{"compound": "rock-salt TaC(0 0 1) surface", "system": "6.7 Å thick film", "method": "r2SCAN", "γ_surf [J/m2]": 1.6, "experiment": "TaC (phase not stated): mean surface energy 1.29 J/m² (1373 K)"}
{"compound": "TaW2Mo2(1 0 0) surface", "space_group": "No. 12", "system": "19.4 Å thick film", "method": "rev-vdW-DF2", "remark": "doubtful: it includes the strain energy of another functional's geometry", "γ_surf [J/m2]": 3.8}
{"compound": "Ag2CoSn", "space_group": "No. 129", "method": "PET-OMat-S (machine-learned potential)", "formation energy per atom [eV per atom]": 0.1}
{"compound": "ordered Mg0.5Zn0.5WO4", "space_group": "No. 3", "method": "PBE", "unit-cell edge length a [Å]": 4.738, "lattice constant b [Å]": 5.785, "c-axis length [Å]": 4.967}
{"compound": "ordered Mg0.5Zn0.5S0.5Se0.5(11-20) surface", "space_group": "No. 160", "system": "6.0 Å thick film", "method": "WC", "remark": "doubtful: it includes the strain energy of another functional's geometry", "γ_surf [J/m2]": 0.5}
{"compound": "LiCuBr2", "space_group": "No. 115", "system": "isolated sheet, 1-layer slab", "method": "PBE+D3(BJ)", "mean nearest-neighbour distance [Å]": 2.488, "thickness t measured between outermost atomic centres [Å]": 2.903, "unit-cell edge length a [Å]": 4.041}
{"compound": "ordered InAs0.5Sb0.5(11-20) surface", "space_group": "No. 160", "system": "8.9 Å thick film", "method": "PBEsol", "mean nearest-neighbour distance [Å]": 2.693, "geometric slab thickness excluding atomic radii [Å]": 7.674, "minimum nearest-neighbour distance [Å]": 2.614}
{"compound": "PdSe2", "space_group": "Pa-3", "system": "(010) surface, 9.4 Å film", "method": "PBE", "remark": "doubtful: it includes the strain energy of another functional's geometry", "γ_surf [J/m2]": 0.0}
{"compound": "D023 ZrAl3", "space_group": "I4/mmm", "system": "(100) surface, 6.0 Å film", "method": "PBEsol", "mean nearest-neighbour distance [Å]": 2.819, "geometric slab thickness excluding atomic radii [Å]": 4.177, "minimum nearest-neighbour distance [Å]": 2.786}
{"compound": "Te-I(0001) surface", "system": "9.9 Å thick film", "method": "r2SCAN", "γ_surf [J/m2]": 0.4}
{"compound": "HfZrO4", "space_group": "I41/a", "system": "neutral O vacancy, 24-atom cell", "method": "PBEsol", "calculated largest E_g near the Fermi energy [eV]": 2.614, "calculated electronic gap between occupied and empty levels [eV]": 0.962}
{"compound": "Ca2Si3C", "space_group": "No. 155", "system": "neutral calcium monovacancy (V_Ca) (next to 4 C, 6 Ca and 10 Si), supercell size: 24 atoms", "method": "PBE", "density of states within about 0.4 eV of the Fermi energy [states/eV per atom]": 0.303}
{"compound": "LaNi2Si2", "space_group": "I4/mmm", "system": "(100) surface, 6.1 Å film", "method": "r2SCAN", "remark": "doubtful: it includes the strain energy of another functional's geometry", "γ_surf [J/m2]": 1.5}
{"compound": "InAl2N2P", "space_group": "P3m1", "method": "LDA", "density of states within about 0.4 eV of the Fermi energy [states/eV per atom]": 0.072}
{"compound": "AgBiAsI(11-20) surface", "space_group": "No. 160", "system": "6.2 Å thick film", "method": "PET-OMat-S (machine-learned potential)", "γ_surf [J/m2]": 0.2}
{"compound": "WSiC2", "space_group": "P63mc", "system": "Bi substituting for Si, 12.5% Bi", "method": "rSCAN", "density of states within about 0.4 eV of the Fermi energy [states/eV per atom]": 0.340}